First-principles data

compound & symmetry & method & static refractive index n(0) & ε∞ & index of refraction n for 589 nm light & birefringence Δn at long wavelengths & optical birefringence at 589 nm & constringence \\
\hline
Rb3MgNi2F9 & P-3m1 & r2SCAN+U shifted to the HSE06 gap & 1.52 & 2.30 & 1.53 & 0.000 & 0.001 & 86 \\